| Crystal | Space group | Functional | Result |
|---|---|---|---|
| ScGe2 (scandium digermanide) | Cmcm | r2SCAN, from the Fermi surface | ⟨ħω_p⟩ 5.54 eV |
| ZnAl2GeN4 | Pmn21 | r²SCAN | crystal density 4.73 g/cc; E_compound − E_competing phases -3 meV per atom; atomization energy per atom 4.94 eV per atom |